Compound; Symmetry; System; Method; Remark; Result
YNiSn; P-62m, hexagonal; -; HSE06; doubtful: it includes the strain energy of another functional's geometry; ΔH_f -0.76 eV/atom
TiIrCoAl; P4mm, tetragonal; Ni at the Ir position (Ni_Ir), 1-in-8 replacement; r²SCAN; -; "lattice parameter a 3.004 Å; c 5.811 Å; average bond length at the dopant site (14 nearest neighbors) 2.749 Å; relative change in mean atomic volume -0.692 %"